DFT results

Task: estimate the HSE06 result for substitutional In on the Ga site at the As-terminated ErAs(001)/GaAs(001) interface (1.56×10¹⁴ per cm²) (remark: the Fermi level reaches a band edge; a coarse k-mesh; an idealized interface; the same calculation in r2SCAN failed its lab check on Si and Ge).
Answer: shift of the electron barrier (doped less clean) 0.01 eV